formula, symmetry, case, functional, remark, surface energy γ [J/m²]
Sr2RhH6, Fm-3m, (210) surface, r2SCAN meta-GGA, -, 0.70
Hf9S24Sc4, No. 12, (111) face, r2SCAN+rVV10, -, 0.58
bismuth sulfoiodide, No. 164, (01-11) face, r2SCAN+rVV10, -, 0.28
iron antimonate, No. 13, (011) face, r2SCAN meta-GGA, -, 1.15
Zr3V2Si3C, P63/mcm, (11-22) surface, DFT (PBEsol), -, 2.45
ZnAl31As31Po, Cm, (11-1) surface, r2SCAN meta-GGA, -, 0.83
Fe7Mn2Si3, No. 11, (010) face, r2SCAN meta-GGA, -, 1.94
Au11Bi6ReSb12Te6, No. 147, (11-21) face, r2SCAN meta-GGA, perhaps lowered by a distortion, 0.44
Al3Mo8N16, No. 10, (10-1) face, r2SCAN meta-GGA, -, 1.53
CsGeRhS3Se, No. 148, (0001) face, r2SCAN meta-GGA, -, 0.05
Co3GeSc2, No. 194, (10-13) face, r2SCAN meta-GGA, -, 1.82
Ag5Al6O12, P-62m, (11-21) surface, r2SCAN meta-GGA, -, 1.18
Lu6NO17Sc5Si, No. 8, (100) face, r2SCAN meta-GGA, -, 1.22
LiCe2AlV4O16, C2/m, (001) surface, r2SCAN meta-GGA, may be polar, 0.60
TeZr3, No. 82, (110) face, r2SCAN meta-GGA, -, 1.31
Hf12Mo4N24Sc7Zr, No. 5, (11-1) face, r2SCAN meta-GGA, -, 2.16
potassium thorium phosphate, No. 167, (01-12) face, r2SCAN meta-GGA, -, 0.57
TiW4C5, P63/mmc, (10-12) surface, r2SCAN meta-GGA, -, 3.56
calciolangbeinite (Ca2K2O12S3), No. 19, (001) face, r2SCAN meta-GGA, -, 0.52
BF5Ni, No. 2, (100) face, r2SCAN+U+rVV10, -, 0.38
O6ScTi2V, No. 146, (10-14) face, r2SCAN meta-GGA, -, 1.45
Ca2N3Pa, No. 15, (10-1) face, r2SCAN meta-GGA, -, 0.91
Nb5O16Ru3, No. 35, (010) face, r2SCAN meta-GGA, -, 0.96
Sr2ZnGe2OSe6, P-421m, (100) surface, r2SCAN+rVV10, -, 0.63
cadmium thiogallate (CdGa2S4), -, (103) face, r2SCAN+rVV10, -, 0.77
NiPr2Sn6, No. 65, "(110) face, spin-restricted", r2SCAN meta-GGA, -, 0.83
CrNb4S4, No. 87, (100) face, r2SCAN meta-GGA, -, 0.83
BaGaO6RaTa, No. 216, (111) face, r2SCAN meta-GGA, -, 1.22
AgCdF6Y, No. 174, (01-11) face, r2SCAN meta-GGA, -, 0.71
KIr4Sb12, Im-3, (100) surface, r2SCAN+rVV10, -, 0.98
Ga5IrReSi, No. 12, (110) face, r2SCAN meta-GGA, -, 1.06
C10O2Zr11, No. 164, (0001) face, r2SCAN meta-GGA, -, 0.30